DFT results

r²SCAN+D4 gives Sb2As2OSe2S3 (space group P-1, #2) a G of 13 GPa and a Young's modulus of elasticity of 32 GPa.
r²SCAN+rVV10 gives SbTeSe (space group C2/m, #12) a calculated electronic band gap of 0.00 eV.
r²SCAN+rVV10, against HSE06's band edges gives Li replacing Mg in ordered Mg0.5Cd0.5Te (space group I-42d, #122) a dopant acceptor level above the VBM of 0.42 eV and a deepest defect transition level, from the nearer of the VBM and CBM of 0.42 eV.
DFT (r2SCAN) gives Ba2CaSnTe4 (space group R-3m, #166) a formation enthalpy of -1.56 eV atom⁻¹.
hybrid DFT (HSE06) predicts that Cu4Mg4NiO9 (space group Imm2, #44) has a calculated E_g^dir of 3.43 eV, a crystal density of 5.28 g/cm3 and an E_compound − E_competing phases of 32 meV per atom.
DFT (r2SCAN) gives ordered HfGe0.5Si1.5 (space group Amm2, #38) a G of 95 GPa and a Young's modulus of elasticity of 230 GPa.
r²SCAN+rVV10 predicts that RbGe4Nb16Te16 (space group Pm, #6) has a bulk modulus B of 28 GPa.
DFT (r2SCAN) predicts that Ba5Pt2In (space group I4/mcm, #140) has a surface energy of the most stable facet and termination of 0.36 J/m2 and a work function ϕ of the energetically favoured termination of the easiest-to-form crystal face of 2.18 eV.
r²SCAN+rVV10 predicts that CuGe6Te7 (space group P-1, #2) has a crystal density of 5.80 g/cm3, an E_compound − E_competing phases of 37 meV per atom, an atomisation energy per atom of 3.31 eV atom⁻¹ and a Fermi-level density of states of 0.13 per eV per atom.
r²SCAN+rVV10 gives ordered W0.5Mo0.5Se2 (space group Ama2, #40) a crystal density of 7.65 g/cm3, an E_compound − E_competing phases of 29 meV per atom and an atomisation energy per atom of 4.86 eV atom⁻¹.
DFT (r2SCAN) gives LiHgZn3InS6 (space group Pm, #6) a formation enthalpy of -0.87 eV atom⁻¹.
DFT (r2SCAN) predicts that Pd6Pt19Cu7 (space group R32, #155) has a formation enthalpy of -0.09 eV atom⁻¹.